Calculated properties

[RPBE on r²SCAN geometries] tungsten carbide (WC) (#187), indium impurity atoms dissolved, element-rich limits at μ_i = μ_i(pure element) or where a vacancy formation energy reaches zero, other compounds neglected (remark: not checked against measurements): equilibrium E_a for interstitial diffusion from the ground-state site, W-rich = 9.94 eV, equilibrium E_a for interstitial diffusion from the ground-state site, C-rich = 10.35 eV
[DFT (r2SCAN)] dinickel silicide (Ni2Si) (#62), tungsten impurity atoms dissolved, element-rich limits at μ_i = μ_i(pure element) or where a vacancy formation energy reaches zero, other compounds neglected (remark: not checked against measurements; this route is in doubt): equilibrium E_a for interstitial diffusion from the ground-state site, Ni-rich = 5.00 eV, equilibrium E_a for interstitial diffusion from the ground-state site, Si-rich = 5.59 eV
[RPBE on r²SCAN geometries] WN (Pm-3m), dissolved V, rich limits set by the pure elements or spontaneous vacancies, ignoring other compounds (remark: not checked against measurements; this route is in doubt): equilibrium E_a for interstitial diffusion from the ground-state site, W-rich = 6.25 eV, equilibrium E_a for interstitial diffusion from the ground-state site, N-rich = 6.25 eV
[optB86b-vdW on r²SCAN geometries] niobium nitride (NbN) (#187), zinc impurity atoms dissolved, element-rich limits at μ_i = μ_i(pure element) or where a vacancy formation energy reaches zero, other compounds neglected (remark: not checked against measurements): equilibrium E_a for interstitial diffusion from the ground-state site, Nb-rich = 7.35 eV, equilibrium E_a for interstitial diffusion from the ground-state site, N-rich = 10.02 eV
[PBEsol on r²SCAN geometries] TiB2 (P6/mmm), dissolved Be, rich limits set by the pure elements or spontaneous vacancies, ignoring other compounds (remark: not checked against measurements; may not be converged with the cell's size; this route is in doubt): equilibrium E_a for interstitial diffusion from the ground-state site, Ti-rich = 6.74 eV, equilibrium E_a for interstitial diffusion from the ground-state site, B-rich = 5.42 eV
[PBEsol on r²SCAN geometries] VN (P-6m2), dissolved Ge, rich limits set by the pure elements or spontaneous vacancies, ignoring other compounds (remark: not checked against measurements): equilibrium E_a for interstitial diffusion from the ground-state site, V-rich = 8.37 eV, equilibrium E_a for interstitial diffusion from the ground-state site, N-rich = 10.66 eV
[DFT (r2SCAN)] HfN (Fm-3m), dissolved Mg, rich limits set by the pure elements or spontaneous vacancies, ignoring other compounds (remark: not checked against measurements): equilibrium E_a for interstitial diffusion from the ground-state site, Hf-rich = 11.40 eV, equilibrium E_a for interstitial diffusion from the ground-state site, N-rich = 12.28 eV
[RPBE on r²SCAN geometries] tantalum nitride (TaN) (#187), palladium impurity atoms dissolved, element-rich limits at μ_i = μ_i(pure element) or where a vacancy formation energy reaches zero, other compounds neglected (remark: not checked against measurements): equilibrium E_a for interstitial diffusion from the ground-state site, Ta-rich = 9.69 eV, equilibrium E_a for interstitial diffusion from the ground-state site, N-rich = 11.58 eV